Formula  Symmetry  Theory  Result
Cs₃OAt  P6₃/mmc  r2SCAN+rVV10  gap slope with pressure 214 meV/GPa; calculated gap slope with log volume -2.52 eV; calculated least direct gap slope with log volume -2.52 eV; hydrostatic bulk modulus 11.8 GPa
ordered Mg₂In₂.₅Ga₀.₅  P4/mmm  r2SCAN  interband ε2 (0.5 eV) 126; interband ε2 (0.75 eV) 57; interband ε2 (1 eV) 57; interband ε2 (1.25 eV) 42; interband ε2 (1.5 eV) 42; interband ε2 (2 eV) 19
SrPdCu2Si  Imm2  r2SCAN  mean Bader basin volume (Sr) 17.6 Å³; mean Bader basin volume (Pd) 21.4 Å³; mean Bader basin volume (Cu) 16.8 Å³; mean Bader basin volume (Si) 17.5 Å³
Zr₈Fe₃Cu  C222  r2SCAN  electrons per atom (filled shells, Zr 4d) 3.2; band centre from the Fermi level (filled shells, Zr 4d) -1.46 eV; electrons per atom (filled shells, Fe 3d) 6.8; band centre from the Fermi level (filled shells, Fe 3d) -2.32 eV; electrons per atom (filled shells, Cu 3d) 9.6; band centre from the Fermi level (filled shells, Cu 3d) -3.72 eV